Calculations on the (011) surface plane of orthorhombic Ba<sub>8</sub>SnO<sub>6</sub> (barium tin oxide) in Amm2, #38 with DFT-r2SCAN yield an E<sub>surf</sub> of 0.4 J m⁻².